With DFT (r2SCAN), we obtain for substitutional Zn at the Al site of the Σ5 (310)[001] symmetric tilt grain boundary in CsCl-type RhAl (solute swapped for an Al atom 1.3 Å from the plane of the boundary, one per 0.84 nm² of boundary area) (remark: not checked against measurements) a bulk-to-segregation-site energy difference for the solute, substitutional in bulk RhAl as reference (negative = exothermic segregation) of -0.12 eV.